Q: What does transition-state theory on optB88-vdW//r2SCAN+rVV10 give for the reaction HfCp2Me2 → Hf(C5H5)2Me* + Me* (HfCp2Me2 = bis(cyclopentadienyl)dimethylhafnium) at a full inhibitor layer of aniline (bound by aniline → C6H6N* + ½ H2; 2.0 per nm²), less one molecule per cell, on bare W(110) (1.48 nm² cell, gas at 10 Pa) (remark: not checked against measurements; with estimated vibrations)?
A: The log10 of the forward rate per site in s⁻¹ at 250 °C, ignoring the reverse reaction is 4.0.